{"compound": "a free-standing (101) film of 5 cation layers cut from monoclinic (P21/c) HfO2", "system": "bare", "method": "one-shot HSE06 on r²SCAN+rVV10 orbitals and geometries", "remark": "not checked against measurements; the k-mesh can miss a band edge", "ionization energy (IE) on the side with the higher vacuum energy [eV]": 8.08, "E_vac − E_VBM at the surface with the lower E_vac [eV]": 7.36, "electron affinity E_ea of the termination with the higher vacuum energy [eV]": 2.32, "χ (surface with lower E_vac) [eV]": 1.60, "calculated band gap E_g (counting any surface states) [eV]": 5.8}
{"compound": "CaSi", "space_group": "Cmcm", "system": "Si_i center", "method": "DFT-r2SCAN", "remark": "not checked against measurements; a lower path may exist; uses lower magnetic states in which it wasn't relaxed", "migration volume ΔV_m (∥ a) [Å³]": -4.6, "effective attempt frequency ν* from the Vineyard formula, a direction [THz]": 2.0, "absolute value of the saddle-point imaginary phonon frequency for diffusion along a [THz]": 2.1}
{"compound": "polar Pca2₁ phase of HfO2 with 6.25 cat.% Ca and 6.25 cat.% Mo", "system": "0 GPa, Hf28Ca2Mo2O64 quasirandom supercell, single configuration", "method": "DFT-HSE06", "mean static k value at fixed strain": 24.2, "ε_a at fixed strain (static, long axis)": 19.7, "strain-clamped static dielectric constant ε_bb": 26.3, "static k value along the polar c axis at fixed strain": 26.7}
{"compound": "amorphous SiO2 surface bearing 4.1 Si-CH3 groups per square nanometer", "system": "etch step (*O)3Si(CH3) + HCl(g) → (*O)3SiCl + CH4(g) (HCl replacing CH3), initial d(Si-O) = 1.62, 1.64, 1.67 Å and d(Si-C) = 1.85 Å at the reacting Si, 1.85 Å bond broken, cell area 1.45 nm²", "method": "HSE06-D3(BJ)//r²SCAN+rVV10 with a ωB97M-V cluster correction", "remark": "not checked against measurements; one patch of a glass that a learned potential made; one site of one small amorphous model", "initial-state adsorption energy E_ad (negative for binding) [eV]": -0.31}
{"compound": "polar orthorhombic (Pca21) Hf0.5Zr0.5O2 with Mg on 3.12% of the cation sites and compensating vacancies on 1.56% of the O sites", "system": "(001) film at 0% biaxial strain, one quasi-random Zr16Hf15MgO63 cell", "method": "r²SCAN+rVV10", "average dynamical charge of Mg, Born (transverse) [e]": 2.26, "average dynamical charge of Hf, Born (transverse) [e]": 5.21, "average dynamical charge of Zr, Born (transverse) [e]": 5.30, "average dynamical charge of O, Born (transverse) [e]": -2.62}
{"compound": "gas-phase reaction SiMe2Cl2 + H2O → SiMe2Cl(OH) + HCl", "method": "CCSD(T)//PBE0-D3(BJ)", "remark": "not checked against measurements; the barrier from the reactants' complex may be much higher", "ΔH‡ (298 K), one step, relative to separated reactants [kJ mol⁻¹]": 71.6}
{"compound": "monoclinic O2Zr", "space_group": "P21/c", "system": "O_i center, charge +1, spin 1/2, about C1 symmetry, nucleus: Zr with 8 O at 2.10 to 2.30 Å, 2.19 Å from the atom with the most spin", "method": "PBEsol on HSE06 geometries", "remark": "this charge is never the stable one; the sign means little, as η is near 1", "quadrupolar coupling constant of ⁹¹Zr [MHz]": 33.5}
{"compound": "bare Mo(110) versus amorphous Si3N4 with 4.3 NH2 and 4.3 NH per nm²", "system": "initial uptake of MoCl5 after the inhibitor C6H6 (100 Pa; a layer with a one-molecule gap in each cell wherever it stays), precursor at 10 Pa", "method": "transition-state theory on optB88-vdW//r²SCAN+rVV10 (no better than guessing on published processes)", "remark": "r2SCAN+rVV10 missed its lab check on sticking probabilities; first steps on ideal surfaces, not a film's selectivity; one patch of a glass that a learned potential made; the slab has a lower form; this approach missed its lab check on selectivity; uptake on Mo(110) may be too high; uptake on Si3N4 may be too high", "base-10 logarithm of the uptake rate on Mo(110) relative to Si3N4 at 250 °C": 0.0, "base-10 logarithm of the uptake rate on Mo(110) relative to Si3N4 at 400 °C": 0.0, "base-10 logarithm of the uptake rate on Mo(110) relative to Si3N4 at 550 °C": 0.4}
{"compound": "aqueous-phase scission of the aluminum–oxygen bond in Al(OH)F(H2O)-OAl(OH)2(H2O) (a molecular model for Al2O3) by the HF2⁻ ion", "system": "3 additional explicit waters, etchant concentration 1 mol/L, via initial coordination of the entering group to the metal", "method": "r²SCAN-D4/SMD//B3LYP-D4", "remark": "this method missed its lab check; includes the metal's uptake of water; the metal may hold too few waters; forms with a further bridge, which can be much lower, were left out", "G(reactant complex) − G(separated reactants) at 25 °C [kJ mol⁻¹]": -20.1, "Gibbs energy of activation for TS1 measured from the separated reactants (Al-F formation and H transfer, 25 °C) [kJ mol⁻¹]": -4.4, "G(first intermediate) − G(separated reactants) at 25 °C (intermediate with the bond intact and a new non-water group on the metal) [kJ mol⁻¹]": -73.9, "ΔG(separated reactants → transition state 2) for forming the Al–F bond at 25 °C [kJ mol⁻¹]": -38.8, "second-intermediate free energy referenced to the free reactants (bond not yet broken, entering group other than water bonded to the metal, 25 °C) [kJ mol⁻¹]": -97.2, "ΔG‡ for Al-O bond cleavage via TS3 measured from the separated reactants at 25 °C [kJ mol⁻¹]": -61.3}
{"compound": "gas-phase ion-pair formation e⁻ + EtC≡CEt → CH3CHCCCH2CH3⁺ + H⁻ + e⁻", "system": "parent molecule: 3-hexyne", "method": "PBE0-D3(BJ)//ωB97X-D3(BJ)", "remark": "not checked against measurements", "thermochemical threshold at 0 K [eV]": 10.05}
{"compound": "the reaction ScI3* + H* → ScI2* + HI* on Al/Sc-terminated Al3Sc(111)", "method": "rev-vdW-DF2", "remark": "this method missed its lab check; no saddle, and the path may rise further; the top lies below the separated reactants or products", "barrier along the proposed path, relative to the separately adsorbed reactants [eV]": 2.27}
{"compound": "self-trapped holes (a peroxide at charge +2) in amorphous In-Ga oxide (In:Ga = 2:1)", "system": "on atoms within a few Å of an O site at the top of the valence band, originally bonded to Ga at 1.86 Å, Ga at 1.87 Å, In at 2.15 Å", "method": "DFT-r2SCAN", "remark": "a learned potential made the glass; not checked against measurements, and a related check on crystals missed; a single hole may be bound too weakly; one site in one model; includes a lasting rearrangement of the glass", "E_CBM - E(2+/+) [eV]": 1.03, "E_CBM - E(+/0) [eV]": 1.39, "E(2+/+) - E_VBM [eV]": 0.47, "E(+/0) - E_VBM [eV]": 0.11}
{"compound": "NH2* → NH* + H* on the Si-terminated (10-11) surface of hexagonal MoSi2", "method": "RPBE//rev-vdW-DF2", "remark": "not checked against measurements", "energy change of the surface reaction, each species adsorbed on its own [eV]": 0.23}
{"compound": "Al6Re", "space_group": "Cmcm", "system": "Al_i center", "method": "RPBE", "remark": "not checked against measurements", "effective energy of formation of the defect at 300 °C, stoichiometric crystal [eV]": 1.39}
{"compound": "gas-phase reaction MoO2Br2 + SiH(OSiH3)3 → MoO2(Si(OSiH3)3)Br + HBr", "system": "second reactant: a molecular model of a hydride; surface modeled: silica", "method": "ωB97M-V//ωB97X-D3(BJ)", "remark": "another of the model's groups binds in the highest saddle, which may lie too low", "Eckart tunneling correction factor for the highest transition state at 100 °C": 1.1, "Eckart tunneling correction factor for the highest transition state at 200 °C": 1, "Eckart tunneling correction factor for the highest transition state at 300 °C": 1, "Eckart tunneling correction factor for the highest transition state at 400 °C": 1}
{"compound": "Si–N bond-breaking reaction between H3PO4 and Si(NH2)2F-NHSiH3 (silicon nitride in the cluster approximation) under aqueous conditions", "system": "1 further explicit water, etchant at 1 mol/L, associative path", "method": "B3LYP-D4/C-PCM", "remark": "this method missed its lab check; probably overstates the barrier, as another protonated group would leave first; ωB97M-V's Si-N barriers are far below those from measured etch rates", "increase in Gibbs energy at 25 °C across the pair of points setting the barrier in ωB97M-V [kJ mol⁻¹]": 25.7}
{"compound": "aqueous equilibrium [VOCl(OH)(H2O)3]⁺ + Cl⁻ + H⁺ ⇌ [VOCl2(H2O)3]⁺ + H2O", "method": "ωB97M-V/SMD//B3LYP-D4 with no outer waters and a literature proton hydration energy", "remark": "not checked against measurements, and ωB97M-V/SMD's mean absolute error on binding constants is 8.1 log units", "base-10 logarithm of the equilibrium constant at 25 °C": -3.8, "Δ_rG⦵(25 °C) [kJ mol⁻¹]": 21.5}
{"compound": "gas-phase protolysis WH2Cp2 + CH3OH → WH(CH3O)Cp2 + H2", "method": "r²SCAN-D4//ωB97X-D3(BJ)", "remark": "the same calculation in ωB97M-V missed its lab check on activation energies", "H(TS) − H(separated reactants) at 298 K on the singlet (S = 0) surface [kJ mol⁻¹]": 200.6}
{"compound": "polar Pca2₁ phase of Hf0.5Zr0.5O2 with 12.5 cat.% La and 12.5 cat.% Nb", "system": "0 GPa, Hf12Zr12La4Nb4O64 quasirandom supercell, single configuration", "method": "DFT (LDA)", "remark": "not checked against measurements", "a [Å]": 5.233, "b-axis lattice parameter [Å]": 5.066, "unit-cell dimension along the c axis [Å]": 5.079}
{"compound": "tetragonal O3SrTi", "space_group": "I4/mcm", "system": "Cu_Ti center, charge -2, spin 1/2, about C1 symmetry, nucleus: Ti with 6 O at 1.80 to 2.06 Å, 3.86 Å from the atom with the most spin", "method": "r²SCAN on HSE06 geometries", "remark": "some of the distortion may be the host's own", "Voronoi spin population of the atom [electrons]": 0.003}
{"compound": "the reaction Hf(NH3)Cl2* → HfCl2* + NH3* on Hf/N-terminated HfN(100)", "method": "harmonic transition-state theory on r²SCAN+rVV10//rev-vdW-DF2", "remark": "the same calculation in rev-vdW-DF2 missed its lab check on barriers; the program warned about an electronic state", "base-10 logarithm of the forward reaction rate constant in s⁻¹ at 200 °C": 3.5, "base-10 logarithm of the forward reaction rate constant in s⁻¹ at 300 °C": 5.1, "base-10 logarithm of the forward reaction rate constant in s⁻¹ at 400 °C": 6.3, "log10(k_rev/s⁻¹) at 300 °C, per site at unit coverages": 5.2}
{"compound": "amorphous Si3N4 with 4.3 NH2 and 4.3 NH per nm² versus amorphous SiO2 with 4.1 OH per nm²", "system": "initial uptake of tricarbonyl(trimethylenemethane)ruthenium after the inhibitor (dimethylamino)trimethylsilane (100 Pa; a full layer wherever it stays), precursor at 10 Pa", "method": "transition-state theory on r²SCAN+rVV10 (no better than guessing on published processes)", "remark": "this method missed its lab check on sticking probabilities; first steps on ideal surfaces, not a film's selectivity; one patch of a glass that a learned potential made; the limits are for a further step that takes 1 s or no time; the reference surface relaxed to a lower form; the slab has a lower form; this approach missed its lab check on selectivity; uptake on SiO2 is rough", "lower-bound log₁₀ uptake-rate ratio, Si3N4/SiO2, at 150 °C": 20.0, "lower-bound log₁₀ uptake-rate ratio, Si3N4/SiO2, at 250 °C": 14.7, "upper limit of lg(R_Si3N4/R_SiO2) at T = 150 °C": 27.7, "upper limit of lg(R_Si3N4/R_SiO2) at T = 250 °C": 24.6}
{"compound": "decomposition of surface-bound Mo(OH) to surface-bound MoO and hydrogen adatom on Mo(110)", "method": "optB88-vdW//rev-vdW-DF2", "remark": "this method puts whole depositions too far uphill", "energy change of the surface reaction, each species adsorbed on its own [eV]": -1.01}
{"compound": "Ag", "space_group": "Fm-3m", "system": "densely packed, square-faceted A step on the (111) facet, vicinal (557), 14.1 Å terraces, step height 1 ML, no reconstruction, avg. over Ag sites with CN = 9 for r_cut = 3.44 Å", "method": "DFT-PBEsol", "outward displacement from the bulk position normal to the vicinal surface [Å]": -0.02, "mean bond strain with respect to the bulk crystal [%]": -0.5, "occupied d-band center relative to the Fermi level [eV]": -4.14}